Calculated properties

r2SCAN gives the Ru_Mo-N_i pair in Mo (Im-3m, no. 229) (108-site supercell, pair separation 2.17 Å, 4 common host neighbors, N coordinated by 5 Mo) a closest N-Mo contact of 1.93 angstrom.